Computed values

crystal & symmetry & case & method & result \\
\hline
MgZnSn & P63/mmc & - & LDA & D(E) averaged from about 0.2 eV below to about 0.2 eV above E$_F$ 0.317 states/eV per atom \\
Mn$_5$Ga & Cmmm & - & optB86b-vdW & D(E) averaged from about 0.2 eV below to about 0.2 eV above E$_F$ 1.027 states/eV per atom; near-E$_F$ spin polarization 37.04 %; largest on-site spin moment 2.582 μB \\
Fe$_4$ZnGa$_3$ & R$\bar{3}$m & - & BEEF-vdW & D(E) averaged from about 0.2 eV below to about 0.2 eV above E$_F$ 1.195 states/eV per atom; near-E$_F$ spin polarization -75.50 %; largest on-site spin moment 1.367 μB \\
Pd$_2$NiGa & P4/mmm & - & MS-B86bl & D(E) averaged from about 0.2 eV below to about 0.2 eV above E$_F$ 0.644 states/eV per atom; mean carrier speed at the Fermi energy 3.068 10⁵ m/s; near-E$_F$ spin polarization -63.72 %; largest on-site spin moment 0.657 μB \\
AgGeBi$_2$Te$_4$ & P2/m & under 2 GPa pressure & PBEsol & D(E) averaged from about 0.2 eV below to about 0.2 eV above E$_F$ 0.530 states/eV per atom \\
As$_4$Te$_3$ & R$\bar{3}$m & using the As$_4$Se$_3$ cell parameters & rev-vdW-DF2 & D(E) averaged from about 0.2 eV below to about 0.2 eV above E$_F$ 0.193 states/eV per atom \\
Fe$_2$PtPdNi$_4$ & P4/mmm & - & LDA & D(E) averaged from about 0.2 eV below to about 0.2 eV above E$_F$ 0.874 states/eV per atom; near-E$_F$ spin polarization -59.36 %; largest on-site spin moment 2.960 μB; MCA energy (positive for easy-axis anisotropy) -0.015 meV atom⁻¹; magneto-crystalline anisotropy energy (MAE) per volume (positive values favour an easy axis) -0.212 MJ/m³; local orbital moment on the most magnetic species 0.078 μB \\
ReCl$_6$ & P$\bar{3}$1m & (0001) biaxial strain, ε = +1% & rev-vdW-DF2 & D(E) averaged from about 0.2 eV below to about 0.2 eV above E$_F$ 0.652 states/eV per atom; near-E$_F$ spin polarization 61.75 %; largest on-site spin moment 0.766 μB; E(ε) − E(0) 0.129 meV atom⁻¹; half-trace of the in-plane stress tensor (compression negative) 0.391 GPa \\
3R-TaSe$_2$ & - & - & LDA & D(E) averaged from about 0.2 eV below to about 0.2 eV above E$_F$ 0.796 states/eV per atom; mean carrier speed at the Fermi energy 2.830 10⁵ m/s \\
Y$_2$Pt$_3$Pd$_3$ & Pmmm & (001) biaxial strain, ε = +3% & rMS-RPBEl & D(E) averaged from about 0.2 eV below to about 0.2 eV above E$_F$ 0.747 states/eV per atom; E(ε) − E(0) 16.55 meV atom⁻¹; half-trace of the in-plane stress tensor (compression negative) 4.696 GPa \\
FeTa$_2$Ga$_2$ & P4/mbm & - & LDA & D(E) averaged from about 0.2 eV below to about 0.2 eV above E$_F$ 0.602 states/eV per atom; near-E$_F$ spin polarization 21.40 %; largest on-site spin moment 1.878 μB \\
1T-TiTe2 & P-3m1 & - & optB88-vdW & D(E) averaged from about 0.2 eV below to about 0.2 eV above E$_F$ 0.501 states/eV per atom; mean carrier speed at the Fermi energy 3.561 10⁵ m/s \\
CaP$_2$S$_4$ & I4/m & using the CaB$_2$S$_4$ cell parameters & PBEsol+D3 & D(E) averaged from about 0.2 eV below to about 0.2 eV above E$_F$ 0.330 states/eV per atom \\
Ca$_2$Ir$_3$Pb & R$\bar{3}$m & - & HSEsol & D(E) averaged from about 0.2 eV below to about 0.2 eV above E$_F$ 0.505 states/eV per atom \\
UCoP2 & P4/nmm & +1% uniaxial strain along [001] & MGGAC & D(E) averaged from about 0.2 eV below to about 0.2 eV above E$_F$ 0.649 states/eV per atom; near-E$_F$ spin polarization 68.96 %; largest on-site spin moment 1.911 μB \\
Au$_6$Al & R$\bar{3}$ & under 20 GPa pressure & PBEsol+SOC & D(E) averaged from about 0.2 eV below to about 0.2 eV above E$_F$ 0.295 states/eV per atom \\